Al on Hf's site next to Y on Zr's site in HfZrO4 [Pc] (polar orthorhombic phase, Hf and Zr in alternate (001) planes, charge -1, spin 1/2, about C1 symmetry, nucleus: Zr with 7 O at 2.00 to 2.31 Å, 3.2 Å from the atom with the most spin) was studied in r2SCAN on HSE06 geometries (remark: this charge is never the stable one), where its quadrupole coupling eQVzz/h of ⁹¹Zr equals 45.3 MHz and its net spin on the atom (in its Voronoi cell) equals -0.003 electrons.
Within DFT-r2SCAN, near-interfacial oxygen vacancy in the SiO2/Si(001) system (0.1 Å into the Si from interface 1, total charge 0, reaction: Si-Si + HCl → Si-Cl + H-Si) (remark: one path at one site in one model; not checked against measurements) is found to have a forward barrier of 1.08 eV, a reverse barrier of 0.78 eV and a reaction energy (final less initial state) of 0.30 eV.
an N vacancy near the heterointerface of Al0.5Ga0.5N grown pseudomorphically on GaN(0001) (d = 0.9 Å from interface 2 into GaN, (000-1) N-face of GaN abutting Al0.5Ga0.5N, NN: 1 Al + 3 Ga) was studied in DFT-HSE06 (remark: one site in one model), where its net spin moment (charge state +3) equals 0.00 μB and its shortest distance across the vacancy, Ga-Ga (charge state +3) equals 3.86 Å.
Within DFT-r2SCAN, interstitial Zn in amorphous Ga2O3 (charge state q = +2, lowest-energy site per supercell, averaged over supercells) (remark: a learned potential made the glass) is found to have a Bader charge of Zn of 1.33 e and a net spin moment of 0.0 μB.
C on O's site with added H near the interface of amorphous Al2O3 on amorphous InGaZn4O7 (6.6 Å into the amorphous InGaZn4O7 from interface 1) was studied in DFT-HSE06 (remark: one site in one model; shallow levels aren't counted; the passivant doesn't stay bonded at the defect; includes a wider rearrangement of the stack; its depth differs with its charge), where its stable charge with the Fermi level at the VBM of amorphous InGaZn4O7 equals 7 e and its stable charge with the Fermi level at the CBM of amorphous InGaZn4O7 equals -1 e.
Within PBEsol ΔSCF on r2SCAN+rVV10 geometries, a surface Cu atom (bonded to H and 9 Cu, and to Si of the adsorbate; level with the adsorbate-free surface's top heavy atom; one of 2 alike) beside intact adsorbed SiH2(NEt2)2 on pristine Cu(111) (θ = 0.67 nm⁻²) (remark: its lab check passed, but had no case like this) is found to have a core-level Cu 2p3/2 binding energy (from the Fermi level, calibrated to one measured line) of 933.28 eV and a core-level Cu 2p3/2 binding-energy shift (relative to the substrate's own line) of 0.47 eV.
Within DFT-r2SCAN, interstitial Li in amorphous Ir45Ta55 (initial guess: largest voids, structure relaxed, mean across sites) (remark: not checked against measurements; a learned potential made the glass) is found to have a solution energy (against bulk Li) of 0.36 eV.
Within RPBE//r2SCAN+rVV10, the ligand transfer Cl* + Hdmae → dmae* + HCl (dmae = 2-dimethylaminoethoxide), which hands dmae to a top Hf atom (originally bonded to 4 O and 3 Cl) on chlorinated m-HfO2(-111), Cl areal density 9.2 × 10¹⁴ cm⁻² (surface unit cell of 1.31 nm²) (remark: not checked against measurements; includes the strain of a crowded layer) is found to have an adsorption energy before reaction (negative if bound) of 0.55 eV.
isolated Ga atom on substrate-free 1H-WS2 single layer with a same-side S vacancy pair on nearest-neighbour sites of the upper face was studied in r2SCAN+rVV10 (remark: not checked against measurements), where its barrier to pass through the sheet from where it lands (from above) equals 3.87 eV and its barrier to pass through the sheet from where it lands (from below) equals 3.47 eV.
An unsupported (0001) film with a thickness of 1.19 nm, made of cobalt (Co) [P6_3/mmc] (6 atomic planes, ordered array of 9.6 O adatoms per nm² on the upper surface, at 300 K, current flow in the [11-20] direction) was studied in DFT-PBEsol (remark: not checked against measurements), where its ballistic conductance per width equals 13.4 G₀/nm, its ballistic conductance per cross-sectional area equals 0.873 ×10¹⁵ S/m², its ratio to the bulk's ballistic conductance per area equals 0.782, its ratio to the bulk's conductivity (at the same constant relaxation time) equals 0.572 and its share of the ballistic conductance in the majority spin channel equals 39 %.
Rh(cyclo-CCH2CH2CHCHCH2CH2CH)* → Rh* + cyclo-CCH2CH2CHCHCH2CH2CH* on Rh(100) was studied in harmonic transition-state theory on optB88-vdW//rev-vdW-DF2 (remark: the same calculation in rev-vdW-DF2 missed its lab check on barriers), where its log10 of the forward rate constant in s⁻¹ (200 °C) equals 2.3, its log10 of the forward rate constant in s⁻¹ (300 °C) equals 4.3, its log10 of the forward rate constant in s⁻¹ (400 °C) equals 5.6 and its log10 of the backward rate constant in s⁻¹ (300 °C, per site at unit coverages) equals 5.4.
Within DFT-HSE06, antisite In on the P sublattice in indium(III) phosphide (InP) (charge -1, spin 1/2, about Cs symmetry, nucleus: P with 4 In at 2.56 to 2.57 Å, 4.26 Å from the atom with the most spin, mean of 2 alike) (remark: the isotropic part lacks core polarization) is found to have an isotropic ³¹P hyperfine coupling a of 83.1 MHz and an axial ³¹P hyperfine coupling b (A∥ = a + 2b) of 20.1 MHz.